Calculated properties

Q: What does rev-vdW-DF2 give for the reaction NiCl* → Ni* + Cl* on Al/Ni-terminated NiAl(110) precovered with 7.5 Al(CH3) per nm² (supercell area of 0.94 nm²) (remark: the barrier may be too high, as the path starts above the reactants' lowest state; the layer rearranges into a higher form than its reference, and a lower one may exist; a reactant or product has no intact minimum)?
A: The stretched Ni-Cl bond length in the TS geometry (bond breaking) is 3.26 Å, the ν$_{imag}$ of the transition state (magnitude, slab frozen) is 43 cm⁻¹, the Bader charge on the adsorbate in the transition state (net) is -2.15 e and the ZPE correction to the forward barrier is -0.01 eV.